DFT results

Task: estimate the r²SCAN result for cubic NaCl (sodium chloride) (space group No. 225) ((001)[110] shear loading, all other σ_ij = 0).
Answer: true shear stress at a shear strain of 1.4% 0.20 GPa, true shear stress at a shear strain of 3.5% 0.49 GPa, true shear stress at a shear strain of 7% 0.94 GPa, true shear stress at a shear strain of 10.5% 1.40 GPa, true shear stress at a shear strain of 14% 1.80 GPa and true shear stress at a shear strain of 17.5% 2.15 GPa

Q: What does r²SCAN give for interstitial Ir in NbN (space group P-6m2)?
A: The net Bader charge of iridium is -0.58 e, the magnetic moment on the Ir atom is 0 Bohr magnetons, the V_rel is 25.6 Å^3, the minimum Ir-N distance is 1.92 Å and the minimum Ir-Nb distance is 2.33 Å.

Task: estimate the TASK result for interstitial O near the interface of orthorhombic Hf0.5Zr0.5O2(100) on amorphous Al2O3 (4.1 Å into the amorphous Al2O3 from interface 1, bonded to 3 Al at charge 0, bonded to 3 Al at charge -2) (remark: one site in one model; shallow levels aren't counted; the defect moves or rebonds away from this site).
Answer: equilibrium defect charge state for E_F at the orthorhombic Hf0.5Zr0.5O2 VBM 0.00 e and lowest-energy charge state with the Fermi level at the conduction-band minimum of orthorhombic Hf0.5Zr0.5O2 -2 e

Q: What does LAK on r2SCAN geometries give for an O atom (bonded to 1 In and 3 Zn; 3.45 Å from the defect) at an O vacancy with one H 3.9 Å away (charge -1; as H on metal; the missing O was bonded to 1 In and 3 Zn; the metals nearest to the vacant site are Zn at 1.5 Å, Zn at 1.7 Å, Zn at 1.8 Å, Zn at 2.6 Å and Zn at 2.9 Å) in amorphous In-Zn-O with In:Zn = 1:3 (remark: such values missed their lab check; a learned potential made the glass; metals trap two of the electrons, and in HSE06 such forms are almost never as stable as charge +1)?
A: The ¹⁷O C_Q is -3.36 MHz.

Q: What does r2SCAN+rVV10 give for dicobalt hexacarbonyl tert-butylacetylene adsorbed on fluorinated bixbyite Y2O3(111), with 3.1 bridging F per nm² (coverage 0.52 per nm², intact) (remark: a bond of the surface opens)?
A: The largest Δr(Co–Co) upon adsorption is 0.017 Å.

Task: estimate the HSE result for interstitial H near the GeO2/Ge(001) interface (site in a-GeO2 at 5.0 Å from interface no. 1, coordinated by 1 O in the +1 state and by 1 O in the -1 state) (remark: one site in one model; its depth differs with its charge).
Answer: total spin magnetic moment (q = +1) 0.00 Bohr magnetons, distance from the H atom to its nearest bonded neighbor, O, in the +1 charge state 0.984 Å and net atomic charge on the H atom from IAO population analysis, charge state +1 0.43 e

Task: estimate the HSE06 ΔSCF on r2SCAN+rVV10 geometries result for an I atom (bonded to 2 In of the surface) of reacted SiH2I2 (split into H2ISi (on O) and I (on In)) on bare bixbyite In2O3(111) (coverage 0.56 per nm²) (remark: not checked against measurements; other products may be lower).
Answer: I 3d5/2 binding energy shift relative to I bonded to Si in gas-phase SiH2I2 -2.11 eV

Q: What does PBEsol on r2SCAN+rVV10 geometries give for a free-standing (111) film of 6 cation layers cut from polar orthorhombic (Pca21) HfO2 (polar axis c, 1×2 cell, with 2 × (OH⁻ added on the positive face and H⁺ added on the negative face), doped with 2 Y for Hf and 1 O vacancy per 90 Å² cell, dopants in the outermost cation layer at the polarization's positive face) (remark: not checked against measurements; sensitive to the arrangement of H)?
A: The dopant-induced shift in the vacuum-level step ΔE_vac (P+ surface minus P− surface) is -0.02 eV.

Q: What does r²SCAN give for Cr at the Si position (CrSi) in sinoite (disilicon dinitride oxide) (μ_tot(q = +1) = 1 μB, μ_tot(q = 0) = 2 μB) (remark: such barriers missed their lab check, and real ones can be far lower)?
A: The classical hole capture barrier at charge 0 from the configuration coordinate diagram is 0.00 eV and the Marcus activation energy for hole capture by the defect in charge state 0 is 0.01 eV.

Task: estimate the HSE result for the Ga_Al defect near the Al2O3-on-Al0.25Ga0.75N(0001) interface (interface 1 between Al0.25Ga0.75N (Ga face, (0001)) and amorphous Al2O3, 1.7 Å into the Al2O3, 5 O nearest neighbours) (remark: one site in one model; a metastable level; this method missed its lab check).
Answer: -1/-2 CTL relative to the Al0.25Ga0.75N VBM 3.64 eV, trap depth below the Al0.25Ga0.75N conduction band edge, -1/-2 transition 0.07 eV, Fermi level above the amorphous Al2O3 VBM at which charge states -1 and -2 have equal formation energy 4.00 eV and (-1/-2) charge transition level below the CBM of amorphous Al2O3 1.43 eV

Task: estimate the GGA-PBEsol result for the band of the Mo-O stretch of O bonded to Mo and Zr (one mode per cell) at the reacting site after the step O-H* + MoO2Cl2 → O-MoO2Cl* + HCl on hydroxylated monoclinic ZrO2(001), with 7.5 bridging OH per nm² (1.1 nm² cell) (remark: not checked against measurements; the product may have lower forms; rough, from few k-points).
Answer: absolute IR intensity A per cell (E ∥ surface, both directions summed) 430 km/mol

Q: What does rev-vdW-DF2//r2SCAN+rVV10 give for the reaction H2O(g) → OH* + H* (dissociative adsorption) at two atoms of one trimer (bare As and bare As) on clean (2×2)-reconstructed GaAs(111)B surface (1.66 nm² surface cell) (remark: not checked against measurements)?
A: The ΔE_ads before reaction (negative if bound) is -0.21 eV.

Task: estimate the r2SCAN on HSE06 geometries result for Nb at the Al position (NbAl) in alpha-alumina (space group No. 167) (charge +1, spin 1/2, about C1 symmetry, nucleus: Al with 6 O at 1.82 to 2.01 Å, 2.87 Å from the atom with the most spin).
Answer: ²⁷Al C_Q -2.48 MHz and net unpaired spin inside the atomic Voronoi polyhedron 0.004 electrons

Task: estimate the PBEsol on HSE06 geometries result for a F–Ca defect pair (FO–CaGa) in β-gallium oxide (charge +1, spin 1/2, on the O site with 3 Ga at a mean 1.91 Å and the Ga site with 6 O at a mean 2.00 Å, about C1 symmetry, nucleus: O with 3 Ga at 1.86 to 1.95 Å, 2.78 Å from the atom with the most spin).
Answer: isotropic ¹⁷O hyperfine constant A_iso -4.31 MHz, anisotropic part b of the ¹⁷O hyperfine interaction (A∥ = a_iso + 2b) -10.8 MHz, quadrupolar coupling constant χ of oxygen-17 5.91 MHz and net unpaired spin inside the atomic Voronoi polyhedron 0.067 electrons

Q: What does LAK on r2SCAN geometries give for an O atom (bonded to 2 In and 1 Ga at 1.85 to 2.07 Å) in amorphous In-Ga-O with In:Ga = 3:1 (no defects, quench #8) (remark: such values missed their lab check; a learned potential made the glass)?
A: The ¹⁷O C_Q is 3.72 MHz.

Q: What does r²SCAN give for V-doped Ge (Fd-3m, 3.12 at.% substitutional V, 1.4×10²¹ cm⁻³) (neutral dopants in a periodic supercell, undoped r2SCAN lattice parameters, without SOC, CBM taken at L) (remark: not checked against measurements)?
A: The mean energy of the majority-spin V d level in the conduction band relative to the VBM is 1.09 eV, the bottom of the majority-spin V d level in the conduction band, above the valence band edge is 0.65 eV, the upper edge of the majority-spin V d band in the conduction band, above the VBM is 1.39 eV, the occupation of the majority-spin V d level in the conduction band is 0.0 % and the share on V of the majority-spin V d level in the conduction band is 51 %.